Computed values

As2 Au1 Ba2 Cu1 (11-20) [P-6m2, No. 187], thickness t = 11.0 Å; DFT-HSE06; conduction band minimum below the vacuum level: 3.0 eV
ZrSnO4 [I-4m2], (100) surface, 9.9 Å film; DFT-HSE06; conduction band minimum below the vacuum level: 3.4 eV
chalcopyrite ZnSnN2 [I-42d], (110) surface, 10.0 Å film; DFT-HSE06; conduction band minimum below the vacuum level: 4.6 eV
AgAuAl2O4 [P-6m2], (11-20) surface, 7.2 Å film; DFT-r2SCAN; conduction band minimum below the vacuum level: 3.7 eV
Al2 In3 N3 P2 (010) [Cm, No. 8], thickness t = 7.2 Å; DFT-HSE06; conduction band minimum below the vacuum level: 3.9 eV
Be1 Sb2 Sn1 (110) [I-42d, No. 122], thickness t = 10.7 Å; DFT-r2SCAN; conduction band minimum below the vacuum level: 4.6 eV
Cu2 Ge3 O8 (110) [C2/m, No. 12], thickness t = 9.7 Å; HISS (remark: not the ground state); conduction band minimum below the vacuum level: 4.4 eV
ordered Rb0.5Na0.5PbAs (11-20) [P3m1, No. 156], thickness t = 4.3 Å; HISS; conduction band minimum below the vacuum level: 1.9 eV